Computed values

r2SCAN ΔSCF predicts that a Ga atom (neighbours O at 1.82, 1.86 and 1.86 Å; H at 1.61 Å; nearest metal Ga at 3.02 Å; 1.61 Å from the defect) at an O vacancy holding one H (charge -1; as H on metal; the missing O was bonded to 3 Ga; nearest metals Ga at 1.9 Å, Ga at 2.1 Å, Ga at 2.4 Å, Ga at 2.7 Å and Ga at 3.4 Å) in amorphous oxide of In and Ga in the atomic ratio 1:2 (remark: not checked against measurements; a learned potential made the glass; it may ionize in a larger cell; metals trap two of the electrons, and in HSE06 such forms are almost never as stable as charge +1; without the cell's charged background, about 0.2 eV higher per unit of positive charge) has a Ga 2p XPS binding energy shift vs. the mean over Ga atoms in the defect-free film of -0.04 eV. HSE06 ΔSCF on r2SCAN geometries predicts that the nearest metal to an H on metal at an O vacancy holding one H (charge -1; with two electrons trapped on metals) in low-density non-crystalline InGaZnO$_4$ (mass density 4.75 g/cm³) (remark: not checked against measurements; a learned potential made the glass; without the cell's charged background, about 0.2 eV higher per unit of positive charge; most sites may ionize in a larger cell; some sites include a lasting rearrangement of the glass; most sites are probably less stable than at charge +1) has a mean Ga 2p core-level binding-energy shift over 17 Ga sites (relative to the Ga mean in the defect-free film) of -0.14 eV, a Ga 2p CLS (min. of 17 Ga sites, site BE minus average Ga BE in the defect-free film) of -0.64 eV and a shift in Ga 2p core-electron binding energy (ΔCEBE) from the Ga average of the film without defects, maximum of 17 gallium sites of 0.65 eV.